## BaSnHf2O6 (Amm2)
PBE results
remark: doubtful
electron effective mass: 1.16 electron masses

## K5LiSe3 (P-62m)
r2SCAN results
electron effective mass: 0.33 electron masses

## ZrSi4GeN8 (I-4), -0.8% isotropic strain within the (001) plane
r2SCAN results
electron effective mass: 0.49 electron masses

## MoSSe (P-6m2), +1% [11-20] uniaxial strain
GFN1-xTB (tight binding) results
remark: doubtful: it relaxed to a cell whose proportions differ from the given one's by over 8%
electron effective mass: 0.80 electron masses

## In3GaAl2P6 (P3m1)
PBEsol+D3(BJ) results
electron effective mass: 0.13 electron masses

## ZrSi2O6 (C222), -1.5% isotropic strain within the (100) plane
LDA results
electron effective mass: 0.55 electron masses

## Ca2TiSnO6 (Pmm2), P = 8 GPa
PBE results
remark: doubtful
electron effective mass: 1.25 electron masses

## Mg3Zn5Te8 (Pm)
r2SCAN results
electron effective mass: 0.16 electron masses

## Pb6SeTe5 (C2/m), -1.2% biaxial strain in the (100) plane
PBEsol results
electron effective mass: 0.13 electron masses

## TiSiO4 (C2)
r2SCAN results
electron effective mass: 2.52 electron masses

## Mg2CdHg2Te5 (I-4m2), (110)-plane biaxial strain: +3%, cell clamped out of plane
PBE results
electron effective mass: 0.06 electron masses

## Pb2ZrGeN4 (Cm), (100)-plane biaxial strain: -3%, cell clamped out of plane
LDA results
electron effective mass: 0.43 electron masses

## Ba3ZrPbSnO9 (Amm2)
PBEsol results
electron effective mass: 0.24 electron masses

## Sn5MgO6 (P4mm), (001)-plane biaxial strain: +1.6%, cell clamped out of plane
r2SCAN+D3(BJ) results
electron effective mass: 0.39 electron masses

## α-B6O, -0.8% [1-100] uniaxial strain
r2SCAN+rVV10 results
electron effective mass: 0.32 electron masses

## SrSnO2 (P4mm)
PBE results
electron effective mass: 0.39 electron masses

## calcite-type GaBO3, +1% isotropic strain within the (10-10) plane
mBJ results
electron effective mass: 0.55 electron masses

## CuAlAsBr (I212121)
LDA results
electron effective mass: 0.16 electron masses

## InGa4AlN6 (P3m1)
revPBE results
electron effective mass: 0.17 electron masses

## ScAl3O6 (Cm)
PW91 results
remark: doubtful
electron effective mass: 1.00 electron masses

## β-Li2TiO3 (C2/c)
PBE results
remark: doubtful
electron effective mass: 1.76 electron masses

## AlIn3N4 (P-43m)
PBEsol results
electron effective mass: 0.07 electron masses

## γ-Ca2SiO4 (Pnma), -1.5% isotropic strain within the (001) plane
r2SCAN results
electron effective mass: 0.58 electron masses

## HYO2 (Pnma)
PBEsol results
electron effective mass: 0.48 electron masses

## TiSi2O6 (C2), +1.5% isotropic strain within the (001) plane
PBE results
remark: doubtful
electron effective mass: 4.31 electron masses

## LaYAl2O6 (P4/mmm)
PBE results
electron effective mass: 0.52 electron masses

## Ca2SiCO6 (R32)
PBE results
electron effective mass: 0.72 electron masses

## Ge4SSe2Te (Pm), +4.5% [001] uniaxial strain
PBEsol results
electron effective mass: 0.27 electron masses

## KLaHfTiO6 (F-43m), P = 6 GPa
r2SCAN results
remark: doubtful
electron effective mass: 0.64 electron masses

## cubic perovskite BaTiO3, -0.75% isotropic strain within the (001) plane
r2SCAN results
electron effective mass: 0.61 electron masses
lab value: unstrained BaTiO3 (P4mm): electron mass 6.5 m_e

## ZrHfO4 (P4/mmm)
r2SCAN results
remark: doubtful
electron effective mass: 0.92 electron masses

## YAlO3 (R32), -3% [0001] uniaxial strain
LDA results
electron effective mass: 0.49 electron masses